Computed values

Calculations on the reaction O-H* + Hf(MeCp)2Me(OMe) → O-Hf(MeCp)2Me* + MeOH (Hf(MeCp)2Me(OMe) = methoxo(methyl)bis(methylcyclopentadienyl)hafnium) at a full inhibitor layer of acetylacetone (enol) (bound by Hacac + OH* → C5H7O2* + H2O; 3.3 per nm²), less one molecule per cell, on amorphous HfO2 with 6.7 OH per nm² (1.19 nm² cell, gas at 10 Pa) with transition-state theory on optB88-vdW//r2SCAN+rVV10 (remark: not checked against measurements; a spectator ligand has slipped on or left its metal; a surface atom is drawn up, over an unknown barrier; one patch of a glass that a learned potential made; with estimated vibrations) yield a log10 of net reaction events per site per second at 150 °C, disregarding competing reactions of -17.8, a log10 of net reaction events per site per second at 250 °C, disregarding competing reactions of -15.2 and a log10 of net reaction events per site per second at 350 °C, disregarding competing reactions of -13.4.